Simulation summary

| Formula | Space group | Case | Theory | Remark | Result |
|---|---|---|---|---|---|
| HfS2 | - | sheet | PBE | - | ionization potential 6.4 eV |
| monoclinic GeSSe | P2/m | two-dimensional (2D) nanosheet, 3 layers thick | PBE+D3 | doubtful | near-Fermi-level density of states (DOS, window half-width ≈ 0.2 eV) 0.107 states/eV per atom |
| rhombohedral indium gallium telluride InGaTe2 | R-3m | point defect Pb_In, substituted fraction x = 1/13 | r²SCAN | - | near-Fermi-level density of states (DOS, window half-width ≈ 0.4 eV) 0.391 states/eV per atom |
| TiSnS2Se2 | Pm | sheet, 3 layers | r2SCAN+D3(BJ)-ATM | doubtful | cleaving energy 0.3 J/m2 |
| hexagonal tungsten aluminum nitride W2AlN | P6_3/mmc | neutral point defect V_W, supercell size: 32 atoms, reference: pure elements | optB88-vdW | doubtful: it includes the strain energy of another functional's geometry | ΔEf -0.1 eV |
| (11-20) trigonal cadmium mercury telluride CdHgTe2 surface | P3m1 | d_slab = 11.5 Å | SevenNet-l3i5 (machine-learned potential) | - | E_surf 0.1 J/m2 |
| Al2MgSe4 spinel | - | - | PBEsol | - | average electron effective mass 0.36 m0 |
| trigonal Zn2HgS2Se | P3m1 | - | PBE | - | Voigt–Reuss–Hill shear modulus 21.85 GPa; VRH Young's modulus 58.03 GPa; C11 81.24 GPa; C12 40.17 GPa; C13 37.78 GPa |